Simulation summary

Crystal	System	Method	Result
aqueous [RuF6]³⁻	octahedral, doublet	B3LYP-D4/C-PCM with no outer waters	internuclear distance of the Ru–F bond 2.033 angstrom
[RuF(OH)₃(H₂O)₂]⁰(aq)	octahedral, triplet	B3LYP-D4/C-PCM with no outer waters	internuclear distance of the Ru–F bond 1.954 angstrom; shortest Ru–OH bond length 1.916 angstrom; longest Ru–O(hydroxide) bond length 1.925 angstrom; minimum Ru–O(H2O) bond distance 2.143 angstrom; longest Ru–OH2 bond length 2.169 angstrom